SnPt₇ (Fm3̄m), (1 1 1) surface / r2SCAN / surface energy 1.47 J/m²
WTa₆ (R3̄), (112̄0) surface / PBEsol / surface energy 2.91 J/m²
AgHf₂N (Cmcm), (0 0 1) surface / r2SCAN / surface energy 1.72 J/m²
Al₂MnSi (P4₂nm), (1 1 2) surface, nonmagnetic calculation / r2SCAN (remark: may be polar) / surface energy 1.85 J/m²
Ca2NiIrO6 (P21/c), (010) surface / r2SCAN / surface energy 1.24 J/m²
Ir₃Co₇ (Amm2), (1 1 5) surface / r2SCAN / surface energy 2.18 J/m²
ErBiCl6 (C2), (001) surface / r²SCAN+rVV10 / surface energy 0.08 J/m²
Ta₄PdCo₂Se₁₂ (C2/m), (2 0 1̄) surface, nonmagnetic calculation / r²SCAN+rVV10 / surface energy 0.18 J/m²
Pt₂Y₅ (C2/c), (2 0 1̄) surface / r2SCAN / surface energy 1.19 J/m²
In₃Se₄ (R3̄m), (0001) surface / r²SCAN+rVV10 / surface energy 0.14 J/m²
Cu2CdSnTe2Se2 (C2), (111) surface / r²SCAN+rVV10 (remark: may be polar) / surface energy 0.50 J/m²
Ba2DyBiO6 (Fm-3m), (110) surface / r2SCAN / surface energy 1.20 J/m²
AuP (Imma), (1 0 3) surface / r2SCAN / surface energy 0.73 J/m²
CaNbO3 (Pnma), (012) surface / r²SCAN+rVV10 (remark: perhaps lowered by a distortion) / surface energy 1.50 J/m²
ErAgRb₂Cl₆ (Fm3̄m), (1 1 1) surface / r²SCAN+rVV10 (remark: may be polar) / surface energy 0.52 J/m²
La₃Si (Pnma), (1 0 1) surface / PBEsol / surface energy 0.94 J/m²
GaNa₃S₃ (P2₁/c), (1 0 2̄) surface / r2SCAN / surface energy 0.32 J/m²
ordered Ge₀.₁₂₅Si₀.₈₇₅O₂ (P3₁21), (0001) surface / r2SCAN (remark: perhaps lowered by a distortion) / surface energy 2.40 J/m²
Zr2AlN (P63/mmc), (10-10) surface / PBEsol / surface energy 1.74 J/m²
ZnMgB₂O₅ (P1̄), (1 0 2̄) surface / r2SCAN / surface energy 0.50 J/m²
AlTa₃ (Cmcm), (0 1 0) surface / r2SCAN / surface energy 2.37 J/m²
NiZnGeO₄ (P4₁22), (0 0 1) surface / r2SCAN (remark: may be polar) / surface energy 1.60 J/m²
A15 niobium, (1 1 0) surface / r2SCAN / surface energy 2.21 J/m²; vs measured: Nb (Im-3m): mean surface energy = 2.1 J/m² (high temperature, near melting point)
Au₂GeTe₂S (Cmc2₁), (1 1 0) surface / r²SCAN+rVV10 / surface energy 0.31 J/m²